ordered MoS$_{0.5}$Se$_{1.5}$, isolated sheet, +0.75% equibiaxial in-plane strain
functional: PBE+rVV10L
remark: doubtful
E$_{vac}$ − E$_{CBM}$: 3.81 eV

ordered PtS$_{0.5}$Se$_{1.5}$, isolated sheet
functional: LDA
remark: doubtful
E$_{vac}$ − E$_{CBM}$: 4.21 eV

molybdenum trioxide, isolated sheet, -1% equibiaxial in-plane strain
functional: LDA
E$_{vac}$ − E$_{CBM}$: 7.07 eV

Cu$_{2}$ReBr$_{6}$, isolated sheet
functional: HSE06
E$_{vac}$ − E$_{CBM}$: 4.81 eV

silver bromide, isolated sheet
functional: revTPSS
E$_{vac}$ − E$_{CBM}$: 4.44 eV

MgCdCl4, sheet
functional: r2SCAN
E$_{vac}$ − E$_{CBM}$: 3.35 eV

SnPt$_{4}$Se$_{10}$, isolated sheet, +2% equibiaxial in-plane strain
functional: PBEsol
E$_{vac}$ − E$_{CBM}$: 4.49 eV

Ge2SbAlS5, freestanding sheet, under an in-plane biaxial strain of -1.6%
functional: RPBE
remark: doubtful
E$_{vac}$ − E$_{CBM}$: 4.05 eV

ordered W$_{0.5}$Mo$_{0.5}$S$_{2}$, isolated sheet, -0.75% equibiaxial in-plane strain
functional: RPBE
E$_{vac}$ − E$_{CBM}$: 3.82 eV

ordered GaSe$_{0.5}$S$_{0.5}$, isolated sheet, +2% equibiaxial in-plane strain
functional: HSE03
remark: doubtful
E$_{vac}$ − E$_{CBM}$: 3.87 eV

HfSnS$_{4}$, isolated sheet
functional: rev-vdW-DF2
E$_{vac}$ − E$_{CBM}$: 6.55 eV

Hg$_{3}$AsSe$_{4}$I, isolated sheet, +1% equibiaxial in-plane strain
functional: LDA
remark: doubtful
E$_{vac}$ − E$_{CBM}$: 3.69 eV

Zr$_{2}$S$_{2}$SeTe, isolated sheet
functional: PBE
E$_{vac}$ − E$_{CBM}$: 4.96 eV

ZrNBr, sheet, -1% biaxial strain in its plane
functional: PBEsol
E$_{vac}$ − E$_{CBM}$: 4.41 eV

SnGeSb4Te8, sheet
functional: LDA
E$_{vac}$ − E$_{CBM}$: 4.37 eV

MoTe2, sheet
functional: PBE0@PBE
E$_{vac}$ − E$_{CBM}$: 3.01 eV

ordered GeS$_{0.5}$Se$_{0.5}$, isolated sheet
functional: PBEsol
E$_{vac}$ − E$_{CBM}$: 3.38 eV

indium monosulfide, isolated sheet, at the lattice parameters of InSe
functional: PW91
E$_{vac}$ − E$_{CBM}$: 5.19 eV

GeI2, sheet, on the lattice of SnI2
functional: HSE06
E$_{vac}$ − E$_{CBM}$: 4.35 eV

ordered Hf$_{0.5}$Zr$_{0.5}$S$_{2}$, isolated sheet
functional: PBEsol
E$_{vac}$ − E$_{CBM}$: 5.30 eV

ZrSSe, isolated sheet
functional: PBE
E$_{vac}$ − E$_{CBM}$: 5.22 eV

zirconium disulfide, isolated sheet, uniaxial Δa/a$_{0}$ = -1.5%, with a the shortest lattice vector
functional: PBE
E$_{vac}$ − E$_{CBM}$: 5.31 eV

Bi2S3, sheet, -2% biaxial strain in its plane
functional: PBEsol
E$_{vac}$ − E$_{CBM}$: 4.30 eV

molybdenum disulfide, isolated sheet
functional: PBE
E$_{vac}$ − E$_{CBM}$: 4.25 eV

BiSb$_{3}$S$_{6}$, isolated sheet, -0.8% equibiaxial in-plane strain
functional: HSE06
E$_{vac}$ − E$_{CBM}$: 4.75 eV

hafnium diselenide, isolated sheet
functional: PBE
E$_{vac}$ − E$_{CBM}$: 4.94 eV

TaRhS$_{4}$, isolated sheet
functional: r²SCAN+SOC
E$_{vac}$ − E$_{CBM}$: 5.47 eV

CdBr2, sheet, on the lattice of CdCl2
functional: PBE
E$_{vac}$ − E$_{CBM}$: 3.81 eV

Sn$_{3}$S$_{2}$Se$_{4}$, isolated sheet
functional: optB88-vdW
remark: doubtful
E$_{vac}$ − E$_{CBM}$: 5.42 eV

NbReS$_{3}$Se, isolated sheet
functional: LDA
remark: doubtful
E$_{vac}$ − E$_{CBM}$: 4.92 eV

ordered MoS$_{1.5}$Se$_{0.5}$, isolated sheet, -1.2% equibiaxial in-plane strain
functional: MS2
remark: doubtful
E$_{vac}$ − E$_{CBM}$: 4.41 eV

BiInSeTe$_{2}$, isolated sheet
functional: PW91
E$_{vac}$ − E$_{CBM}$: 4.98 eV